Computed values

According to GW (G0W0@PBEsol), Sr<sub>6</sub>SeTe<sub>5</sub> (space group C2/m, #12) has a calculated band gap of 2.71 eV. According to HSE, a neutral O interstitial in CoPdSb2 (space group P-3m1) (36-atom cell, from the pure elements) (remark: doubtful: it includes the strain energy of another functional's geometry) has a formation energy of 1.00 eV. At the r²SCAN level, the (10-10) surface of Y6GaAs2 (space group P-62m) (6.8 Å film) shows a density of states within about 0.2 eV of the Fermi level of 1.039 states/eV per atom. According to HSE, the (100) surface of CaPt2Ga2 (space group I4/mmm) (8.2 Å film) has a calculated band gap of 0.00 eV. According to BEEF-vdW, CaRuNiSi<sub>2</sub>(1 0 0) surface (space group I-4m2, #119) (4.0 Å thick film) has a work function of 4.38 eV. According to r²SCAN, monoclinic wolframite-type copper(II) tungstate(0 1 0) surface (11.0 Å thick film) (remark: not the ground state) has a surface energy of 0.95 J/m2. At the MACE-MPA-0 (machine-learned potential) level, SrAl5Ga (space group P4mm) (remark: doubtful: the cell and its end members may not have kept one structure) shows an energy of mixing from SrGa6 and SrAl6 in the P4/mmm structure of -27.59 meV/atom. At the GGA-PBEsol level, the (001) surface of AgNiO2 (space group C2/c) (9.9 Å film) shows a density of states within about 0.2 eV of the Fermi level of 0.347 states/eV per atom, a spin polarisation near the Fermi level of 29.65 % and a largest spin moment on one atom of 0.684 μB. According to r²SCAN+SOC, Pt<sub>2</sub>GeSi (space group Pmc2<sub>1</sub>, #26) has a volume of 15.7 Å³/atom. According to r²SCAN, Ga at the Zn position (GaZn) in MgSc<sub>2</sub>Zn (space group P4mm, #99) (on 1 of 8 sublattice sites) has a density of states within about 0.4 eV of the Fermi level of 0.871 states/eV per atom. At the HSE level, Ba<sub>4</sub>Mg<sub>2</sub>AsO<sub>5</sub> (space group C2, #5) (near configuration) (remark: doubtful: it includes the strain energy of another functional's geometry) shows an interaction energy of the pair (negative for attraction) of -3.733 eV. According to HISS, HfZrBi(1 1 0) surface (space group I4mm, #107) (7.9 Å thick film) has a density of states within about 0.2 eV of the Fermi level of 0.782 states/eV per atom. At the HSE level, V<sub>5</sub>Al (space group Cmmm, #65) shows a density of states within about 0.2 eV of the Fermi level of 0.589 states/eV per atom. At the GGA-PBEsol level, LaAg<sub>2</sub>Zn (space group R-3m, #166) shows a lowest optical phonon at the zone centre (negative if imaginary) of 33.63 cm⁻¹. At the rMS-RPBEl level, Mn at the vanadium position (Mn<sub>V</sub>) in ZrNbV<sub>4</sub> (space group F-43m, #216) (on 1 of 16 sublattice sites) shows a density of states within about 0.4 eV of the Fermi level of 1.397 states/eV per atom. According to GGA-PBEsol, WPt<sub>8</sub>(0 0 1) surface (space group I4/mmm, #139) (5.8 Å thick film) has a work function of 5.53 eV. At the HSE level, Ge at the Al position (GeAl) in KAlSiO<sub>4</sub> (space group I-4, #82) (on 1 of 4 sublattice sites) shows a lattice constant a of 5.356 Å, a lattice constant c of 7.712 Å, a mean distance from the doped site to its 4 nearest neighbours of 1.904 Å and a change in volume per atom of 1.843 %. According to HSE, tristrontium silicate (space group P4/ncc, #130) has a calculated widest gap near the Fermi level of 5.497 eV and a calculated gap between filled and empty levels of 5.497 eV. According to r²SCAN, a neutral Cd-on-Te antisite (site 4 of 7) in Pb3CdSn3Te7 (space group P1) (28-atom cell, from the pure elements) has a formation energy of 2.14 eV. At the WC level, the (001) surface of CdHgTe2 (space group Pnma) (6.0 Å film) (remark: doubtful: it includes the strain energy of another functional's geometry) shows a surface energy of 0.33 J/m2. According to r²SCAN+SOC, NbMo<sub>2</sub>(0 0 1) surface (space group I4/mmm, #139) (19.1 Å thick film) has a density of states within about 0.2 eV of the Fermi level of 0.988 states/eV per atom. At the LDA (VWN) level, Pt8AgAu (space group P2/m) shows a density of states within about 0.4 eV of the Fermi level of 1.240 states/eV per atom. At the SevenNet-l3i5+D3(BJ) (machine-learned potential) level, bismuth oxyselenide (space group C2/c, #15) shows a lowest optical phonon at the zone centre (negative if imaginary) of 55.64 cm⁻¹. According to SevenNet-l3i5 (machine-learned potential), KInCl<sub>3</sub> (space group R3, #146) has a formation energy of -1.46 eV/atom. At the r²SCAN level, In<sub>4</sub>HgSe<sub>3</sub> (space group Pmn2<sub>1</sub>, #31) shows a lattice constant a of 9.186 Å, a lattice constant b of 8.120 Å, a lattice constant c of 7.070 Å, a density of 5.648 g/cm³, a mean distance to the nearest neighbour of 2.721 Å and a shortest distance between two atoms of 2.694 Å. At the r²SCAN+D3(BJ) level, a neutral Ti vacancy (site 2 of 3) in ZrTi3C2Se2 (space group P3m1) (32-atom cell, from the pure elements) shows a formation energy of 4.52 eV. At the HSE level, SrPb2Te2Se (space group C2/m) shows a formation energy of -1.01 eV/atom. At the GGA-PBEsol level, NbWB(1 0 0) surface (space group Cmcm, #63) (6.5 Å thick film) shows a surface energy of 4.16 J/m2. At the r²SCAN+rVV10 level, Sn at the In position (SnIn) (6-fold site) in indium monoselenide (space group Pmmn, #59) (on 1 of 12 sublattice sites) shows a density of states within about 0.4 eV of the Fermi level of 0.154 states/eV per atom. At the PET-OMAD-S+D3(BJ) (machine-learned potential) level, SbH<sub>4</sub>I (space group P4/nmm, #129) shows a volume of 15.2 Å³/atom. At the GGA-PBEsol level, dizirconium silicide(1 0 0) surface (space group I4/mmm, #139) (3.9 Å thick film) shows a work function of 3.65 eV. At the GGA-PBEsol level, MgTaIr<sub>2</sub> (space group P4/mmm, #123) shows a formation energy of -0.52 eV/atom.